DFT results

Task: estimate the r2SCAN+rVV10 result for tetragonal BeCdSi2As4 (I-4).
Answer: bulk modulus 77 GPa